Crystal; Space group; Theory; Remark; Electron effective mass [m_e]
LaPtAsO6; P312, no. 149; OFR2; doubtful; 1.57
AgAuS; P2_1/m, no. 11; HSE06+D3(BJ); -; 0.14
Hg2Mg2S3Se; Pmm2, no. 25; PBEsol; -; 0.12
Ba4Si3O10; I4/mmm, no. 139; SOGGA; -; 0.44
ScAlO3; R-3; TASK; -; 3.01
NaInTe2; P-4m2, no. 115; PBEsol; -; 0.13
Rb2AuBi; Cmcm, no. 63; PBEsol; -; 0.20
Ca2PtO4; Cmmm, no. 65; PBEsol; -; 1.21
MgAl2TiO6; R-3, no. 148; PBEsol; doubtful; 3.53
BSeF; R3m, no. 160; r2SCAN+D3(BJ); -; 0.38
SrMgCu2As2; P-3m1, no. 164; HSE06; -; 0.41
ordered Ga0.5Al0.5Sb; P2_1/m, no. 11; TASK; doubtful; 0.21
AuCuAl2O4; P-6m2, no. 187; PBEsol; -; 0.67
ordered CrSe1.25S0.75; Cm, no. 8; rVV10; -; 1.40
LiNbO3-type MgTiO3; -; HLE17; doubtful; 2.15
Sn3Ge3SeSTe4; Cm, no. 8; AM05; doubtful: the gap is so narrow that the bands may be inverted; 0.18
LiKAl2S4; I-4, no. 82; PBEsol; -; 0.35
Ca2Si3O8; C2/m, no. 12; r2SCAN; -; 0.50
NaLiSe; P4/nmm, no. 129; mTASK; -; 0.44
ordered InP0.75Sb0.25; Pmm2, no. 25; HISS+SOC; -; 0.08
Sr4CdO5; I4/mmm; r2SCAN+D4; -; 0.48
MgHg2Zn2Te5; R3m, no. 160; PBEsol; doubtful: the gap is so narrow that the bands may be inverted; 0.03
CdSnO3; Cmcm, no. 63; AM05; -; 0.14
RbGeP; R3m, no. 160; LDA; -; 0.32